DFT results

Formula & Space group & System & Theory & Remark & Result \\
\hline
AlGaIn₄N₆ & P3m1 & - & PBEsol & - & a 3.401 Å; c-axis lattice parameter 16.70 Å \\
Ga2AlNP2 & Imm2 & (100) surface, 7.3 Å film & PBE & - & E_vac − E_CBM 4.7 eV \\
GeSc₂Te₄ (100) & I4̄m2 & 5.9 Å film & PBE & - & specific surface energy 0.2 J/m² \\
ZnMg₂ (101̄0) & P6̄2m & 9.3 Å film & PBE & - & electronic density of states near the Fermi level (within about 0.2 eV) 0.403 states/eV per atom \\
Mg5CdSeTe5 & Cm & - & PBEsol & - & V/N 32 A^3/atom \\
Pb₃SnGe₄Si₄ & P1 & - & PBEsol & - & crystal density 6.073 g/cm3; average nearest-neighbour interatomic distance 2.480 Å; a 7.271 Å; lattice parameter b 7.374 Å; c-axis lattice parameter 7.421 Å; avg. distance from Sn to its 4 NNs 2.825 Å \\
SiSSe & - & As-for-Se substitution in a sheet, 1 in 12 & PBE+D3(BJ) & doubtful & vacuum work function 5.5 eV \\
Zr3Al & P63/mmc & (0001) surface, 10.0 Å film & AM05 & - & vacuum work function 3.6 eV \\